Calculated properties

Within PBEsol, SiBi3O7 in C2221 (remark: doubtful: the average over energy may be far from the value at the Fermi level itself, and can even change the other way) is found to have a DOS near EF (about ±0.4 eV) of 0.282 states/eV per atom.
MgAgZn2Se4 in Fmm2 was studied in optPBE-vdW, where its DOS near EF (about ±0.4 eV) equals 0.509 states/eV per atom.
ScCu7O12 in Im-3 (-1.5% biaxial strain parallel to (110)) was studied in PBEsol, where its DOS near EF (about ±0.4 eV) equals 0.424 states/eV per atom, its strain energy equals 4.477 meV atom⁻¹ and its mean in-plane stress σ∥ (positive = tensile) equals -4.632 GPa.
Within r2SCAN, Sc8AsPS4 in Amm2 is found to have a DOS near EF (about ±0.4 eV) of 0.551 states/eV per atom.
MoIr3 in Cmcm was studied in PBEsol, where its DOS near EF (about ±0.4 eV) equals 0.617 states/eV per atom.
Y4SiPTeSe in P2/m was studied in r2SCAN, where its DOS near EF (about ±0.4 eV) equals 0.261 states/eV per atom.
Within TM, ZnCu2Al2Te6 in P1 is found to have a DOS near EF (about ±0.4 eV) of 0.456 states/eV per atom.
MoSn3S2Se6 in P3m1 was studied in r2SCAN-L (remark: doubtful: the average over energy may be far from the value at the Fermi level itself, and can even change the other way), where its DOS near EF (about ±0.4 eV) equals 0.300 states/eV per atom.
BaVAs2O8 in C2/m (+0.5% biaxial strain in the (001) plane) was studied in PBEsol, where its DOS near EF (about ±0.4 eV) equals 0.223 states/eV per atom, its spin polarisation near the Fermi level equals 95.84 %, its highest spin moment of any atom equals 0.746 μB, its strain energy equals 0.255 meV atom⁻¹ and its mean in-plane stress σ∥ (positive = tensile) equals 0.733 GPa.
Pd4In3 in R-3 (uniaxial strain ∥ [1-100]: +2.25%) was studied in r2SCAN, where its DOS near EF (about ±0.4 eV) equals 0.349 states/eV per atom, its strain energy equals 1.455 meV atom⁻¹ and its stress along the uniaxial loading direction (positive for tension) equals 0.409 GPa.
Within rVV10, C18H8N4Se2 in C2/m is found to have a DOS near EF (about ±0.4 eV) of 0.161 states/eV per atom.
TaMoS2Te2 in P3m1 was studied in LDA, where its DOS near EF (about ±0.4 eV) equals 0.515 states/eV per atom.